Within DFT (LDA), the (110) surface of CsVCl6 (F-43m) (14.2 Å film) is found to have an ionization potential of 7.1 eV. A (010)-oriented surface of SrHN (No. 63) (12.6 Å thick film) was studied in TM, where its ionization potential equals 2.3 eV. A (101̄0)-oriented surface of CaLa₂ZrO₆ (No. 148) (3.4 Å thick film) was studied in DFT-HSE06, where its ionization potential equals 5.4 eV. A sheet of VPtSe4 (C2/m) (1 layer) was studied in BEEF-vdW (remark: doubtful: the cells may differ in a second way, such as a distortion that only some of them made, so their differences needn't come from the stated change), where its ionization potential equals 5.1 eV.